## amorphous In-Ga-Zn-O (In:Ga:Zn = 1:2:1), O atom (bonded to 3 Ga; 3.76 Å from the defect) at interstitial H (charge +1; as a hydroxyl; nearest metals Ga at 2.4 Å, Ga at 2.4 Å, Zn at 2.6 Å, Zn at 2.7 Å and In at 2.8 Å)
DFT (r2SCAN) results
remark: not checked against measurements; a learned potential made the glass; without the cell's charged background, about 0.2 eV higher per unit of positive charge; with the core hole its sign may differ
initial-state chemical shift of the O 1s binding energy from its mean in the defect-free film: 0.00 eV
O 1s binding energy shift without final-state effects, relative to the same atom in the absence of the defect: -0.01 eV